Calculated properties

reaction Ru(MeCp)2* + O* → Ru(cyclo[C(CH2)CHCHCHCH])(MeCp)* + OH* on Ru(0001)
functional: r²SCAN+rVV10//rev-vdW-DF2
remark: the same calculation in rev-vdW-DF2 missed its lab check
activation energy relative to the separately adsorbed reactants: 1.54 eV

reaction 2 NH* → NH2* + N* on N/Ti-terminated TiN(100)
functional: r²SCAN+rVV10//rev-vdW-DF2
remark: the same calculation in rev-vdW-DF2 missed its lab check
activation energy relative to the separately adsorbed reactants: 1.25 eV

the reaction cyclo[CCHCHCHCHCH]* + O* → cyclo[CCCHCHCHCH]* + OH* on Rh(211)
functional: rev-vdW-DF2
remark: this method missed its lab check
activation energy relative to the separately adsorbed reactants: 1.25 eV

*CH2C(O)CHC(CH2)O + *O → *CH2C(O)CHC(CH)O + *OH on Mo(321)
functional: RPBE//rev-vdW-DF2
activation energy relative to the separately adsorbed reactants: 1.36 eV

the reaction NH3* + O* → NH2* + OH* on W(110)
functional: optB88-vdW//rev-vdW-DF2
remark: the same calculation in rev-vdW-DF2 missed its lab check; a lower minimum lies just before the saddle
activation energy relative to the separately adsorbed reactants: 0.99 eV

reaction MoCp2* + H* → Mo(Cp)* + CpH* on Mo/Si-terminated tetragonal MoSi2(110)
functional: rev-vdW-DF2
remark: this method missed its lab check; the saddle is only one stage's, and another may be higher; DFT didn't follow the whole path
activation energy relative to the separately adsorbed reactants: 1.41 eV

reaction SiN(CH3)2* + H* → HN(CH3)2* + Si* on Si-terminated C54-TiSi2(111)
functional: optB88-vdW//rev-vdW-DF2
remark: the same calculation in rev-vdW-DF2 missed its lab check; the saddle is only one stage's, and another may be higher; DFT didn't follow the whole path
activation energy relative to the separately adsorbed reactants: 1.02 eV

reaction SiCH3* + H* → CH4* + Si* on Si-terminated ZrSi2(021) (axes c < a < b)
functional: r²SCAN+rVV10//rev-vdW-DF2
remark: the same calculation in rev-vdW-DF2 missed its lab check
activation energy relative to the separately adsorbed reactants: 2.62 eV

the reaction AlH(CH3)2F* + IrF5* → Al(CH3)2F* + IrHF5* on Al/Ir-terminated IrAl(110)
functional: rev-vdW-DF2
remark: this method missed its lab check; a bond is so stretched that an adsorbate may be little more than its pieces; only an estimate, as no saddle converged; the top lies below the separated reactants or products
activation energy relative to the separately adsorbed reactants: 0.76 eV

reaction Cu(acac)* + O* → Cu* + CH3C(O)2CHC(CH3)O* on Cu(111), acac: acetylacetonate
functional: rev-vdW-DF2
remark: this method missed its lab check; the saddle is only one stage's, and another may be higher; DFT didn't follow the whole path
activation energy relative to the separately adsorbed reactants: 1.16 eV

the reaction ScHCp2* + H* → ScCp2* + H2* on Al/Sc-terminated Al3Sc(111)
functional: r²SCAN+rVV10//rev-vdW-DF2
remark: the same calculation in rev-vdW-DF2 missed its lab check; only an estimate, as no saddle converged
activation energy relative to the separately adsorbed reactants: 1.30 eV

the reaction TiF2* + H* → TiF* + HF* on Al-terminated γ-TiAl(110)
functional: rev-vdW-DF2
remark: this method missed its lab check; the saddle is only one stage's, and another may be higher; DFT didn't follow the whole path
activation energy relative to the separately adsorbed reactants: 2.76 eV

reaction of Al(C2H5)* with H* forming Al* and C2H6* on Al/Rh-terminated RhAl(110)
functional: optB88-vdW//rev-vdW-DF2
remark: the same calculation in rev-vdW-DF2 missed its lab check
activation energy relative to the separately adsorbed reactants: 1.74 eV

*CH2C + *O → *CHC + *OH on Ni(111)
functional: RPBE//rev-vdW-DF2
activation energy relative to the separately adsorbed reactants: 1.48 eV

reaction cod* + O* → cyclo[CCH2CH2CHCHCH2CH2CH]* + OH* on Ir(211), cod: 1,5-cyclooctadiene
functional: rev-vdW-DF2
remark: this method missed its lab check
activation energy relative to the separately adsorbed reactants: 1.58 eV

elementary step MoO(OH)* + H* → MoO* + H2O* on β-Mo2N(001) with mixed Mo/N termination
functional: optB88-vdW//rev-vdW-DF2
remark: the same calculation in rev-vdW-DF2 missed its lab check; the program warned about an electronic state; the saddle is only one stage's, and another may be higher; DFT didn't follow the whole path
activation energy relative to the separately adsorbed reactants: 2.29 eV

*CH3C(CH)O + *O → *CH3C(C)O + *OH on Co(0001)
functional: RPBE//rev-vdW-DF2
activation energy relative to the separately adsorbed reactants: 1.32 eV